α-cristobalite SiO2(101) surface with 4.9 single silanols/nm², etch step (*O)2GeF2 + HF(g) + H2O(g) → (*O)GeF3 + *OH + H2O(g) (HF breaking the Ge-O back bond, with H2O as the proton's relay; once the site has reacted with 1 HF; Ge in place of the reacting Si atom), 1.63 nm² surface cell by r2SCAN+rVV10 => vacuum-aligned HOMO level of the starting slab -8.33 eV, energy of the lowest unoccupied state of the initial slab, referenced to vacuum -2.11 eV, E_HOMO of the reacted slab (E_vac = 0, any gas product removed) -8.13 eV, lowest unoccupied orbital energy ε_LUMO of the slab relative to E_vac (post-step, any volatile product removed) -2.67 eV
Ge(111):H (1 H per top Ge), etch step (*Ge)GeHCl2 + HCl(g) → *GeH + GeHCl3(g) (HCl breaking the last Ge-Ge back bond), 1.25 nm² surface cell by r2SCAN+rVV10 (remark: its k-points omit Γ, so the gap may be too wide) => vacuum-aligned HOMO level of the starting slab -5.13 eV, energy of the lowest unoccupied state of the initial slab, referenced to vacuum -3.64 eV, E_HOMO of the reacted slab (E_vac = 0, any gas product removed) -4.69 eV